Simulation summary

Formula & Symmetry & Case & Method & Remark & Result & measured \\
\hline
Ba2OTe & P4/nmm & +4.5% shear strain between [001] and [100] & HSE06 & - & computed band gap 2.6 eV & unstrained Ba2OTe (P4/nmm): optical gap = 3.0 eV (approximate value) \\
Sr$_{2}$IrBiO$_{6}$ & P$\bar{1}$, No. 2 & - & r2SCAN & not the ground state; doubtful & lowest optical phonon at the zone centre (negative if imaginary) 92.14 cm⁻¹ & - \\